Computed values

Within r2SCAN meta-GGA, Zr3Nb2Ge3 (P63/mcm, #193) is found to have a spin polarisation of the current, negative for the minority spin of 0.00 %, a lowest plasma frequency of any direction of 2.04 eV, a highest plasma frequency of any direction of 3.46 eV, a resistivity times mean free path of 24.1 10⁻¹⁶ Ω m², a resistivity times mean free path, along the best axis of 17.0 10⁻¹⁶ Ω m² and a resistivity times mean free path, along the worst axis of 30.4 10⁻¹⁶ Ω m². V3Fe (Pm-3n, #223) was studied in r2SCAN meta-GGA, where its redness a* less yellowness b* equals -3.8. Within r2SCAN meta-GGA, La3YO6 (R-3, #148) is found to have a lattice thermal conductivity along a at 300 K by the Boltzmann equation in r2SCAN of 7.62 W/(m K), a lattice thermal conductivity along b at 300 K by the Boltzmann equation in r2SCAN of 7.62 W/(m K), a lattice thermal conductivity along c at 300 K by the Boltzmann equation in r2SCAN of 6.59 W/(m K), a free path beyond which half of the heat is carried at 300 K by the Boltzmann equation in r2SCAN of 92.8 nm, a mean lattice thermal conductivity with one isotope of each element at 300 K by the Boltzmann equation in r2SCAN of 7.28 W/(m K) and a share of the heat-carrying phonons' scattering that is by four-phonon collisions at 300 K by the Boltzmann equation in r2SCAN of 3.0 %. Within GGA-PBEsol, a (13-3) slab of CuGe2As3 (Cc, #9) is found to have a surface energy of 0.71 J/m2. V2AlN (P63/mmc, #194) (gap: HSE06) was studied in PBEsol, with independent particles, where its thickness for an optical density of 3 at 193 nm equals 41 nm, its film's refractive index n at 193 nm equals 1.72 and its film's extinction coefficient k at 193 nm equals 2.58. Within r2SCAN+rVV10, a (001) slab of BaAg (Pnma, #62) is found to have a work function of 2.40 eV. CaBeO2 (P3121, #152) was studied in r2SCAN meta-GGA, where its electronic permittivity by r2SCAN equals 3.22. Within r2SCAN meta-GGA, CoIn3 (P42/mnm, #136) is found to have a formation energy of -0.01 eV/atom.